{"formula": "rutile SnO2", "case": "sheared by +4.5% between the [100] and [001] axes", "xc": "r2SCAN meta-GGA", "strain energy per atom [meV atom⁻¹]": 7.652, "shearing stress (τ) [GPa]": 4.477}
{"formula": "AlGa2PAs2", "sg": "#119", "case": "+1.6% isotropic strain within the (001) plane", "xc": "DD-r²SCANH", "calculated Eg^dir [eV]": 1.968}
{"formula": "TiN", "sg": "R3m", "xc": "GFN1-xTB (tight binding)", "energy relative to the rock-salt phase [meV atom⁻¹]": 52.94}
{"formula": "Ba2CuO2F", "sg": "R-3m", "xc": "DFT (PBEsol)", "elastic constant C33 [GPa]": 50.95, "elastic constant C44 [GPa]": 13.22, "Voigt-Reuss-Hill Poisson ratio ν_VRH": 0.378, "longitudinal wave speed cL in a polycrystal [km/s]": 3.656, "polycrystalline transverse sound velocity [km/s]": 1.617, "Debye temperature derived from elastic moduli [K]": 196.8}
{"formula": "Li3WO3F3", "sg": "R3", "xc": "PET-OMat-S+D3(BJ) (machine-learned potential)", "bulk modulus B [GPa]": 66}
{"formula": "RuLiBr4", "sg": "#82", "xc": "DFT (PBEsol)", "ΔHf [eV per atom]": -0.5}
{"formula": "ordered SrMnSn0.75Ge0.25", "sg": "#107", "xc": "HSE06 hybrid DFT", "remark": "not the ground state; doubtful", "ΔHf [eV per atom]": -0.5}
{"formula": "GaNi2Pd", "sg": "#123", "case": "-1.6% isotropic strain within the (110) plane", "xc": "MS-PBEl", "total magnetic moment per atom [μ_B/atom]": 0.2}